Within DFT-HSE06, Ba2Cu2STeSe in Cm (+2% biaxial strain in the (001) plane, other dimensions held) is found to have a mean distance to the nearest neighbour of 2.658 Å, a shortest distance from Ba to its first shell of neighbours of 3.027 Å and a longest distance from Ba to its first shell of neighbours of 3.080 Å.
Within DFT-PBEsol, ZrSe in P4/nmm (on the lattice of ZrS) is found to have a mean distance to the nearest neighbour of 2.645 Å and a mean distance from the Se site to its 6 nearest neighbours of 2.666 Å.
SnSi5 in Imm2, No. 44 (uniaxial ε_[001] = -4.5%, ε⊥ = 0) was studied in DFT-PBEsol, where its mean distance to the nearest neighbour equals 2.347 Å, its shortest distance from Sn to its first shell of neighbours equals 2.511 Å and its longest distance from Sn to its first shell of neighbours equals 2.552 Å.
Ni4Cu3 in R3 (on the lattice of Pt4Cu3) was studied in DFT-r2SCAN, where its mean distance to the nearest neighbour equals 2.599 Å and its mean distance from the Ni site to its 12 nearest neighbours equals 2.685 Å.
Within DFT-r2SCAN, Ga2Al2P3As in P3m1, No. 156 (constrained to the Ga2Al2P3Sb lattice) is found to have a mean distance to the nearest neighbour of 2.432 Å and a mean distance from the As site to its 4 nearest neighbours of 2.480 Å.
Within DFT-r2SCAN, MnPb2 in I4/mcm, No. 140 (constrained to the MnSn2 lattice) is found to have a mean distance to the nearest neighbour of 2.866 Å and a mean distance from the Pb site to its 15 nearest neighbours of 3.330 Å.
Sc8Te7S5 in C2, No. 5 (constrained to the Sc8Se7S5 lattice) was studied in DFT-r2SCAN, where its mean distance to the nearest neighbour equals 2.607 Å and its mean distance from the Te site to its 4 nearest neighbours equals 2.805 Å.
Within DFT-HSE06, BaAl2O4 (barium aluminum oxide) in P6322, No. 182 (uniaxial ε_[1-100] = +1.5%, ε⊥ = 0) is found to have a mean distance to the nearest neighbour of 1.913 Å, a shortest distance from Ba to its first shell of neighbours of 2.902 Å and a longest distance from Ba to its first shell of neighbours of 3.055 Å.